First-principles data

SG4 run on AsC2SnZr4 (P-6m2) finished: ΔH_f = -1.0 eV per atom
HSE06 run on AgSc2Au (Fm-3m), on the lattice of MgSc2Au finished: calculated bandgap = 0.0 eV
r2SCAN run on NbSbSi (P4/nmm) finished: atomic volume = 18 A^3/atom
rVV10 run on GeSbSe3 (R-3) finished: arithmetic mean of the Voigt and Reuss shear moduli = 15.72 GPa, Hill Young's modulus E_H = 40.46 GPa, single-crystal elastic constant C11 = 73.26 GPa, single-crystal elastic constant C12 = 26.29 GPa, single-crystal elastic constant C13 = 17.69 GPa, single-crystal elastic constant C33 = 36.04 GPa
PBEsol run on BaO3Pb (C2/m) (remark: doubtful) finished: ε_∞ (isotropic average) = 5.320, n_avg (long-wavelength limit, mean over directions) = 2.307
r2SCAN run on GeNbPd (P-6m2), using the HfPdGe cell parameters finished: average distance from each atom to its closest neighbor = 2.657 Å, average distance from the Nb site to its 14 nearest neighbors = 2.963 Å
r2SCAN run on CdMg2S4Zn (P-42m) finished: hole effective mass (harmonic mean over directions) = 0.559 mₑ, maximum zone-centre phonon frequency ω_max of the modelled cell = 347.8 cm^-1, alloy formation enthalpy from the P-43m parent compounds Mg3ZnS4 and Cd3ZnS4 = 0.282 meV/atom
rVV10 run on Be3SO2 (Cmc21) (remark: doubtful) finished: hole effective mass (harmonic mean over directions) = 1.678 mₑ